Formula & Method & SO$_{2}$ binding energy [kJ/mol] & N$_{2}$O binding energy [kJ/mol] & Density [g/cm^3] & PLD [angstrom] \\
\hline
Ca(pyrazine)[Pt(CN)4] & PBE-D4 & 62.6 & 31.6 & 1.44 & 3.3 \\